Calculated properties

formula; symmetry; system; method; remark; result
Ta3B4; Immm; sulfur replacing boron (3-fold site), 1 in 20; r²SCAN; -; "a 3.169 angstrom; b lattice parameter 3.305 angstrom; unit-cell parameter c 14.05 angstrom; average distance from the dopant site to its 3 nearest neighbors 2.056 angstrom; atomic volume change ΔΩ/Ω_0 2.036 %"
β-Al2TiO5; -; nickel replacing aluminum, 1 in 12; GGA-PBEsol; doubtful; energy of substitution 6.28 eV
MnSn4Te5; I4; -; r²SCAN; not the ground state; maximum spin magnetic moment on a single atom 4.584 Bohr magnetons
LaScTiIr2; I-4m2; (100) face, 8.5 Å film; r²SCAN; -; near-Fermi-level density of states (DOS, window half-width ≈ 0.2 eV) 0.926 states/eV per atom
Nb5W2; I4/mmm; (100) face, 8.0 Å film; optPBE-vdW; -; near-Fermi-level density of states (DOS, window half-width ≈ 0.2 eV) 1.028 states/eV per atom
Sc4AgAuHgAl; C2/m; -; HSE; -; volume per atom 20.3 Å3/atom
K2NiF4-type Ca2SiO4; -; titanium replacing calcium, 1 in 10; r²SCAN; doubtful: the run may have ended in a false, metastable or unconverged electronic or spin state; energy of substitution 3.51 eV
Pt2PdNi4; R3m; -; PBEsol+DMFT; -; "highest long-lived on-site d-electron moment in the paramagnetic (PM) phase 0.572 Bohr magnetons; maximum instantaneous local moment of a d shell 1.073 Bohr magnetons"
VRu3; P63/mmc; (0001) face, 6.3 Å film; PET-OMat-S (machine-learned potential); -; surface energy σ 2.21 J/m²
La2CuSn6; Amm2; (010) face, 8.9 Å film; MS-PBEl; -; near-Fermi-level density of states (DOS, window half-width ≈ 0.2 eV) 0.483 states/eV per atom
V3Se4; C2/m; (010) face, 6.7 Å film; GGA-PBEsol; "not the ground state; doubtful"; "average nearest-neighbor distance 2.378 angstrom; z_max − z_min of the slab's atomic positions 5.724 angstrom; shortest interatomic contact 2.326 angstrom"
ZrTi4; I4/m; (110) surface, 13.9 Å film; HSEsol; -; near-Fermi-level density of states (DOS, window half-width ≈ 0.2 eV) 0.865 states/eV per atom